DFT results

Nb2CCl2 (P-3m1) by r2SCAN+rVV10 -> computed band gap 0.00 eV; vs measured: Nb2CCl2 (MXene): band gap = 0 eV (a metal, no gap)
Ac2AgPO2 (R3m) by r2SCAN meta-GGA -> computed band gap 0.00 eV
In2N8Si5 (Pmn21) by HSE06 hybrid DFT -> computed band gap 0.46 eV
Ca13Ge18Li2N32 (C2) by HSE06 hybrid DFT -> computed band gap 3.08 eV
CuV2O6 (copper metavanadate) (Pbam) by HSE06 hybrid DFT -> computed band gap 3.48 eV
Ag7CmV7MoO8F32 (P1) by HSE06 hybrid DFT -> computed band gap 0.99 eV
CsO5Sc3 (Pmmm), spin-unpolarized by r2SCAN+rVV10 -> computed band gap 3.77 eV
KNaAl2Te2S2 (C2/c) by r2SCAN+rVV10 -> computed band gap 2.95 eV
Cs4InGa3Se8 (Cc) by HSE06 hybrid DFT -> computed band gap 2.76 eV
Pt5CuAs (P4/mmm) by r2SCAN+rVV10 -> computed band gap 0.00 eV
LaPt12Cu21Zn2 (R-3) by r2SCAN meta-GGA -> computed band gap 0.00 eV
MnNi3O6 (R3) by r2SCAN+U -> computed band gap 1.09 eV
LaN3SrTi (C2/c) by HSE06 hybrid DFT -> computed band gap 2.89 eV
Li3(CO3)(OH) (P21/c) by HSE06+D3 -> computed band gap 7.37 eV
AgCsTe (P-1) by r2SCAN+rVV10 -> computed band gap 1.57 eV
NiS14Ti6 (R-3) by HSE06+D3 -> computed band gap 0.49 eV